compound	space group	case	theory	remark	result
Ni2ScNbO6	P21, no. 4	-	r2SCAN+U	-	calculated smallest direct gap 2.45 eV
K4Al3Si3O12	P-43n, no. 218	-	r2SCAN meta-GGA	-	volume per atom 18.1 Å3/atom
Gd2UHfO8	Pmm2, no. 25	-	HSE06 hybrid DFT	-	calculated smallest direct gap 2.61 eV
(11-20)-oriented HfTi4Mn2 surface	R-3m, no. 166	-	r2SCAN meta-GGA	-	surface energy σ 2.00 J/m2
Si3B22C4	P1	-	r2SCAN meta-GGA	-	bulk modulus 217 GPa
MgAl2SiO6	P-1	-	r2SCAN meta-GGA	-	crystal density 3.48 g/cm^3; energy above the convex hull of competing phases 18 meV per atom; atomization energy per atom 6.23 eV/atom
CsFeSiO4	Pmc21	-	r2SCAN meta-GGA	-	energy above the convex hull of competing phases 29 meV per atom
Cu3VO5	C2/m, no. 12	-	r2SCAN+U	the magnetic order is undecided	maximum on-site magnetic moment 0.64 Bohr magnetons; spontaneous magnetization 0.00 T; energy by which FM order is favored over the best competing order -2 meV per magnetic atom
MoCuGeP3	P3m1, no. 156	-	r2SCAN+rVV10	-	rigidity modulus 59 GPa; elastic modulus (E) 152 GPa
Ru3P4	P21/m, no. 11	-	r2SCAN+rVV10	-	maximum on-site magnetic moment 0.19 Bohr magnetons; spontaneous magnetization 0.00 T; absolute DOS spin polarization at E_F 0.00 %; energy by which FM order is favored over the best competing order -4 meV per magnetic atom
Zn3(BO3)2	R-3c, no. 167	-	G0W0 with spin-orbit coupling	-	calculated VBM–CBM gap 4.88 eV
LiMo3Se3	P-3, no. 147	-	r2SCAN+rVV10	-	crystal density 6.25 g/cm^3; energy above the convex hull of competing phases 51 meV per atom; atomization energy per atom 4.64 eV/atom
Ti2MoN4	P2/m, no. 10	-	r2SCAN meta-GGA	-	net spin moment 0.00 μB per atom
Ba3MnAsF5	P63mc, no. 186	-	r2SCAN+U	-	net spin moment 0.00 μB per atom
CuHgO2	I41/a, no. 88	-	r2SCAN meta-GGA	-	rigidity modulus 32 GPa; elastic modulus (E) 85 GPa
MgFeAg2	Fm-3m	-	r2SCAN meta-GGA	-	crystal density 7.46 g/cm^3; energy above the convex hull of competing phases 288 meV per atom; atomization energy per atom 2.86 eV/atom; electronic density of states at the Fermi level N(E_F) 0.63 per eV per atom
A15 V3Si	-	-	r2SCAN meta-GGA	the magnetic order is undecided	maximum on-site magnetic moment 0.18 Bohr magnetons; spontaneous magnetization 0.17 T; absolute DOS spin polarization at E_F 32 %; energy by which FM order is favored over the best competing order 4 meV per magnetic atom
Co3Si	Cmcm, no. 63	-	GGA-PBEsol	-	net spin moment 0.71 μB per atom
Ba3Sn3N4	P4/nmm, no. 129	-	r2SCAN meta-GGA	-	crystal density 6.13 g/cm^3; energy above the convex hull of competing phases 315 meV per atom; atomization energy per atom 3.81 eV/atom; electronic density of states at the Fermi level N(E_F) 0.22 per eV per atom
K6PbMgSc4S12	P2/m	-	HSE06 hybrid DFT	-	formation energy per atom -1.60 eV/atom
Mn3PdF8	Cmmm, no. 65	-	r2SCAN+U	-	formation energy per atom -2.57 eV/atom
(11-1)-oriented Sc2NiCu surface	P21/m, no. 11	NM calculation	r2SCAN meta-GGA	-	surface energy σ 1.54 J/m2
Zn2Ni2O3(O2)	P63/mmc, no. 194	-	r2SCAN+U	-	net spin moment 0.00 μB per atom
BaSiBi2	P-1, no. 2	-	r2SCAN meta-GGA	-	crystal density 7.01 g/cm^3; energy above the convex hull of competing phases 66 meV per atom; atomization energy per atom 3.35 eV/atom; electronic density of states at the Fermi level N(E_F) 0.20 per eV per atom
ZrCo3Ge3	Fmm2	no spin	r2SCAN meta-GGA	-	volume per atom 13.6 Å3/atom
SrAcFeReO6	P4/mmm, no. 123	-	r2SCAN+U	-	formation energy per atom -2.61 eV/atom
In5W8O20	P21/c, no. 14	-	r2SCAN meta-GGA	-	crystal density 8.97 g/cm^3; atomization energy per atom 5.90 eV/atom; electronic density of states at the Fermi level N(E_F) 0.26 per eV per atom
MgTaN2	Ama2, no. 40	-	r2SCAN meta-GGA	-	formation energy per atom -1.36 eV/atom
FeInTh2PO5	P4/nmm, no. 129	-	r2SCAN meta-GGA	-	net spin moment 0.00 μB per atom
CuTaF8	C2221, no. 20	-	r2SCAN+rVV10	-	formation energy per atom -2.75 eV/atom
Ba2BiCoO5	Pbcm, no. 57	-	r2SCAN+U	-	crystal density 7.06 g/cm^3; energy above the convex hull of competing phases 22 meV per atom
LaPdSb	F-43m	-	r2SCAN meta-GGA	-	net spin moment 0.00 μB per atom